DFT results

Bi2 Cs2 Hg1 Rb2(11-20) slab [No. 166], 6.4-Å-thick slab by GGA-PBEsol → surface energy 0.17 J/m²
Al1 Au2(100) slab [No. 62], 6.8-Å-thick slab by GGA-PBEsol → electronic density of states near the Fermi level (within about 0.2 eV) 0.398 states/eV per atom
ordered Ba3Al1.5Ga0.5GeSi [No. 1] by r2SCAN meta-GGA → enthalpy of formation -0.55 eV atom⁻¹
Ag3 Al1 Ca2 Ga4 [No. 115], neutral oxygen at an interstitial site (O(i)), 30 atoms/cell by HSE06 hybrid DFT → electronic density of states near the Fermi level (within about 0.4 eV) 0.350 states/eV per atom
Pd1 Ta5(101) slab [No. 123], 12.4-Å-thick slab by TM → vacuum work function 3.73 eV
ordered Ga0.5Al0.5As0.5Sb0.5(010) slab [No. 26], 21.6-Å-thick slab by HSE06 hybrid DFT → average nearest-neighbor distance ⟨dNN⟩ 2.516 angstrom, film thickness t from the outermost nuclear positions 19.82 angstrom, min. internuclear distance 2.463 angstrom
YSc4 [I4/m], (110) surface, 20.7 Å film by r2SCAN meta-GGA → surface energy 1.31 J/m²
C1 N1 Na1 S1(110) slab [No. 62], 9.6-Å-thick slab by HSE06 hybrid DFT → calculated minimum direct band gap 4.446 eV
cubic SrGeO3 by vdW-DF3-opt1 → calculated E_gap (HOMO-LUMO) 0.087 eV
Pb2Cd6Se4TeS3 [Fmm2] by GGA-PBEsol → electron band mass 0.21 m_0
As1 Hg1 Sb1 Sr2 [No. 36] by TASK → electron band mass 0.14 m_0
4H-SiC [P63mc], Ti substituting for Si (site 1 of 2), 2.78% Ti by HSE06 hybrid DFT → calculated maximum bandgap in the neighbourhood of the Fermi energy 3.063 eV, calculated E_gap (HOMO-LUMO) 3.063 eV; vs experiment: undoped SiC (4H, P63mc): band gap 3.23 eV (300 K)
La1 Pt1 Sn1 [No. 157], antimony substitutional on tin (Sb(Sn)), 1 out of 9 by GGA-PBEsol → electronic density of states near the Fermi level (within about 0.4 eV) 0.458 states/eV per atom
Ag2 Ge1 Te3(110) slab [No. 36], 19.8-Å-thick slab by HSE06 hybrid DFT → calculated minimum direct band gap 1.003 eV
ordered In1.5Ga0.5O3 [No. 148], zinc substitutional on gallium (Zn(Ga)) (site 2 of 2), 1 out of 4 by MACE-MPA-0 (machine-learned potential) → ΔE_sub 1.94 eV
Pb3 S4 Sn1(010) slab [No. 11], 8.3-Å-thick slab by PET-MAD-S 1.6 (machine-learned potential) → surface energy 0.21 J/m²
N6 Ti1 Zr5 [No. 164], tin substitutional on titanium (Sn(Ti)), 1 out of 4 by HSE06 hybrid DFT → electronic density of states near the Fermi level (within about 0.4 eV) 0.296 states/eV per atom
Au7 Ge2 In1 [No. 139] by optPBE-vdW → electronic density of states near the Fermi level (within about 0.2 eV) 0.349 states/eV per atom
Al2 Ge1 Mn1(001) slab [No. 63], 11.8-Å-thick slab by r2SCAN meta-GGA → electronic density of states near the Fermi level (within about 0.2 eV) 0.240 states/eV per atom, spin polarization near EF 50.53 %, max. atomic spin moment ms 1.183 μB
Ga1 Mg14 Sn1 [No. 187], neutral tin-on-magnesium antisite (Sn(Mg)) (next to 1 Ga, 10 Mg and 1 Sn), 32-atom cell, chemical potentials of the pure elements by r2SCAN meta-GGA → energy of formation -0.18 eV
Ge1 Nb1 O6 Sc1 [No. 102], neutral germanium vacancy (V(Ge)), 36-atom cell, chemical potentials of the pure elements by r²SCAN+D3(BJ)-ATM → energy of formation 11.48 eV
ordered Mg0.375Cd0.625Te [No. 6], bismuth substitutional on tellurium (Bi(Te)) (site 4 of 8), 1 out of 16 by MS0 (remark: doubtful: the moment doesn't fit the electron count, so bands are partly filled on this k-mesh) → calculated maximum bandgap in the neighbourhood of the Fermi energy 0.931 eV, calculated E_gap (HOMO-LUMO) 0.000 eV
TiSbTe [Immm] by r2SCAN meta-GGA → electronic density of states near the Fermi level (within about 0.4 eV) 0.258 states/eV per atom
Al4 Ir7 Ru1 Ti4 [No. 38], middle impurity pair by HSE06 hybrid DFT → electronic density of states near the Fermi level (within about 0.4 eV) 0.220 states/eV per atom